| Crystal | Space group | Theory | Remark | Result |
|---|---|---|---|---|
| SrHfSi2O7 | C2 | DFT-r2SCAN | signs depend on the cell's orientation | piezoelectric stress constant (e34) -0.71 C/m²; piezoelectric stress constant (e36) -0.24 C/m² |
| chalcopyrite BeGeAs₂ | - | DFT-r2SCAN | signs depend on the cell's orientation | piezoelectric stress constant (e14) -0.14 C/m²; piezoelectric stress constant (e36) -0.15 C/m² |
| HgZnSe2 | I-42d | r²SCAN+rVV10 and r²SCAN | signs depend on the cell's orientation | piezoelectric stress constant (e14) 0.27 C/m²; piezoelectric stress constant (e36) 0.28 C/m² |
| InCr(BF4)F2 | P1 | r²SCAN+U and HSE06 | signs depend on the cell's orientation | piezoelectric stress constant (e31) -0.12 C/m²; piezoelectric stress constant (e32) -0.09 C/m²; piezoelectric stress constant (e33) -0.23 C/m²; piezoelectric stress constant (e34) -0.13 C/m²; piezoelectric stress constant (e35) 0.12 C/m²; piezoelectric stress constant (e36) 0.08 C/m² |
| Ag2Ga2TeS3 | C2 | DFT-r2SCAN | signs depend on the cell's orientation | piezoelectric stress constant (e14) -0.10 C/m²; piezoelectric stress constant (e16) -0.20 C/m²; piezoelectric stress constant (e21) -0.32 C/m²; piezoelectric stress constant (e22) -0.08 C/m²; piezoelectric stress constant (e23) 0.16 C/m²; piezoelectric stress constant (e25) 0.11 C/m² |
| C₅H₁₁KO₈S | P2₁ | r²SCAN+rVV10 and r²SCAN | signs depend on the cell's orientation | piezoelectric stress constant (e34) -0.18 C/m²; piezoelectric stress constant (e36) 0.05 C/m² |
| Ba₂YInSe₅ | Cmc2₁ | r²SCAN+rVV10 and r²SCAN | signs depend on the cell's orientation | piezoelectric stress constant (e15) 0.05 C/m²; piezoelectric stress constant (e24) 0.13 C/m²; piezoelectric stress constant (e31) 0.01 C/m²; piezoelectric stress constant (e32) 0.27 C/m²; piezoelectric stress constant (e33) 0.05 C/m² |
| Zn2Si2As3P | C2 | DFT-r2SCAN | signs depend on the cell's orientation | piezoelectric stress constant (e14) 0.11 C/m²; piezoelectric stress constant (e16) -0.09 C/m²; piezoelectric stress constant (e21) -0.06 C/m²; piezoelectric stress constant (e22) -0.03 C/m²; piezoelectric stress constant (e23) 0.00 C/m²; piezoelectric stress constant (e25) 0.04 C/m² |
| Mg₂TeSe | R3m | r²SCAN+rVV10 and r²SCAN | signs depend on the cell's orientation | piezoelectric stress constant (e15) -0.10 C/m²; piezoelectric stress constant (e22) -0.14 C/m²; piezoelectric stress constant (e31) -0.09 C/m²; piezoelectric stress constant (e33) 0.25 C/m² |
| SrBiO2(NO3) | Cm | DFT-r2SCAN | signs depend on the cell's orientation | piezoelectric stress constant (e11) -0.10 C/m²; piezoelectric stress constant (e12) 0.03 C/m²; piezoelectric stress constant (e13) 0.13 C/m²; piezoelectric stress constant (e15) 0.05 C/m²; piezoelectric stress constant (e24) -0.03 C/m²; piezoelectric stress constant (e26) -0.04 C/m² |
| InSbSe | Cm | r²SCAN+rVV10 and r²SCAN | signs depend on the cell's orientation | piezoelectric stress constant (e31) -0.02 C/m²; piezoelectric stress constant (e32) -0.04 C/m²; piezoelectric stress constant (e33) -0.13 C/m²; piezoelectric stress constant (e35) -0.08 C/m² |
| TlSb₄F₁₃ | I4̄ | DFT-r2SCAN | signs depend on the cell's orientation | piezoelectric stress constant (e14) -0.14 C/m²; piezoelectric stress constant (e15) -0.45 C/m²; piezoelectric stress constant (e31) -0.93 C/m²; piezoelectric stress constant (e36) 0.61 C/m² |